DFT results

aqueous [As(H3SiO4)2(OH)], trigonal pyramidal, singlet, ligand bound by 2 O, protonated at O ×6; ligand, in any protonation state: silicate
functional: ωB97M-V/SMD//B3LYP-D4 with 12 explicit outer waters
intrinsic atomic orbital charge summed over the explicit outer waters: 0.27 e